Simulation summary

amorphous SiO2 with 4.1 OH per nm², O atom (bonded to O and Si of the surface) of adsorbed atomic O, coverage 0.69 per nm² / r2SCAN ΔSCF on r2SCAN+rVV10 geometries (remark: not checked against measurements; one small patch, and a learned potential made the glass; the surface is metastable, as it has a lower form; a bond of the surface opens) / O 1s CLS in the initial-state approximation, relative to O bonded to 2 H in an isolated H2O molecule: 2.49 eV
(0001)-oriented β-Si3N4 with surface concentrations of 6.0 × 10¹⁴ NH2/cm² and 6.0 × 10¹⁴ NH/cm², C atom (in C7H13N2Zr; bonded to H, 2 C and Zr; one of 5 alike) of the adsorbed product of the step N-Zr(C5H5)(NMe2)2* + NH3 → N-Zr(C5H5)(NH2)(NMe2)* + HNMe2 (earlier: ZrCp(NMe2)3 binds at N-H and loses NMe2 as HNMe2), coverage 0.67 per nm² / HSE06 ΔSCF on r2SCAN+rVV10 geometries (remark: not checked against measurements; the product may have lower forms) / core-level C 1s binding-energy shift (relative to C bonded to H, 2 C and Zr in gaseous ZrCp(NMe2)3): -0.94 eV
one Ar atom on free-standing graphene with a six-atom hole (one ring) whose 6 rim atoms each carry one H / r2SCAN+rVV10 / ΔZPE at the permeation transition state relative to the gas phase: 0.032 eV
the reaction Mo(CH3)Cl* → Mo(CH3)* + Cl* on Mo(110) / optB88-vdW//rev-vdW-DF2 (remark: the same calculation in rev-vdW-DF2 missed its lab check; an earlier saddle may be higher) / transition-state energy relative to the adsorbed reactant: 0.38 eV
interstitial H in amorphous In-Zn oxide (In:Zn = 1:1), 162-atom sample no. 4, Fermi level at the conduction band minimum, against ½H2 / DD-PBE0 (remark: a learned potential made the glass; the activation energy is too high, to judge by measurements; corrected for the glass's own relaxation) / formation plus migration energy for long-range diffusion, from the lowest-energy site, charge state +1: 0.24 eV
the gas-phase reaction MoOCl4 + Si(OOH)(OSiH3)3 → Mo(OOSi(OSiH3)3)(OH)Cl4, second reactant: a molecular model of a hydroperoxide; surface modeled: silica / transition-state theory with Eckart tunneling on ωB97M-V//ωB97X-D3(BJ) (remark: not checked against measurements; another of the model's groups binds in the highest saddle, which may lie too low) / log₁₀ reaction probability per collision (100 °C, high-pressure limit): -21.9 / log₁₀ reaction probability per collision (200 °C, high-pressure limit): -19.1 / log₁₀ reaction probability per collision (300 °C, high-pressure limit): -17.2 / log₁₀ reaction probability per collision (400 °C, high-pressure limit): -15.8
wurtzite Al0.75Sc0.25N with Ga on 16.7% of the cation sites, (0001) film at 0% biaxial strain, one quasi-random Al28Sc12Ga8N48 cell, lowest unconstrained path found for polarization reversal in 48 formula units / DFT-r2SCAN (remark: not checked against measurements) / ferroelectric switching barrier: 77.0 meV per formula unit
a layer of atomic H on the Si-terminated IrSi(011) surface, axes b < a < c, 10.2 H atoms/nm² / rev-vdW-DF2 (remark: this method missed its lab check on pure metals) / mean adsorption energy per H atom (H taken from gaseous ½ H2, negative if exothermic): -0.51 eV
vacancy-compensated ZrO2:Y (space group Pca21, 6.25 at.% Y on a cation basis, 1.56% of O sites empty, dopants filling neighboring cation planes ⊥ c in turn), stress-free, Zr30Y2O63 cell, single domain, axis 1 the long one and 3 along the polarization as counted from fluorite / r2SCAN+rVV10 (remark: not checked against measurements) / elastic constant C44: 75 GPa / elastic constant C55: 72 GPa / elastic constant C66: 104 GPa
clean Si0.5Ge0.5(001)-(2×1), reaction AsH3(g) → AsH2* + H* (dissociative adsorption) at the two atoms of one dimer (bare Si and bare Si), 2.46 nm² cell / r2SCAN+rVV10 (remark: one random arrangement of the alloy) / ZPE shift of the forward reaction barrier, from the adsorbed state: -0.08 eV / change in the transition-state energy on including ZPE, versus separated reactants: -0.01 eV / ΔZPE_ads before reaction: 0.07 eV / ZPE(product) − ZPE(separated reactants): 0.06 eV
adsorbed layer of CHC on Si-terminated CoSi2(111), 1.12 nm² cell / RPBE//rev-vdW-DF2 (remark: not checked against measurements) / adlayer formation energy per adsorbate at 8.1/nm², with gaseous CH4 and H2 as reference states: 4.26 eV
bare (0001) surface of α-Al2O3, ordered monolayer of the carboxylic acid C19H38O2 (R-COOH → RCOO* + H*, R = octadecyl, H* on a surface anion), 2.56 molecules per nm², 1 per cell / optB88-vdW on rev-vdW-DF2 geometries (remark: this kind of calculation missed its lab check; such changes were mostly too negative; a surface atom has sunk, which raises the work function, and another form may be as low) / Φ_coated − Φ_uncoated (step in E_vac at zero band bending): 0.80 eV
neutral complex [Au(NH3)(OH)] in water, linear, singlet / B3LYP-D4/C-PCM with no outer waters / largest harmonic wavenumber: 3786 cm⁻¹
GaF3(01-12) at its fivefold site, reaction Ga(NMe2)3* → Ga vacancy + Ga(NMe2)3(g) at a top Ga atom (originally bonded to 5 F), 2.01 nm² cell / ωB97M-V//r2SCAN+rVV10 (remark: not checked against measurements; a state may be metastable) / energy to desorb the etch product: 5.09 eV
gas-phase reaction GaH2(OEt) → GaH + EtOH / PBE0-D3(BJ) (remark: not checked against measurements) / heat of reaction at 298 K (ΔH, negative if exothermic): 127.4 kJ/mol / reaction entropy ΔSr (298 K, 1 bar): 133 J/(mol K)
H-saturated Si(100)-2×1 (two H per dimer, one on each Si), band of the bend of SiH bonded to three Si (4 modes per cell) at the reacting site after the step Si-H* + Hf(NEtMe)4 → Si-Hf(NEtMe)3* + HNEtMe, 1.2 nm² cell / DFT-PBEsol (remark: not checked against measurements; the product may have lower forms) / IR intensity per cell with the field normal to the surface: 0.3 km/mol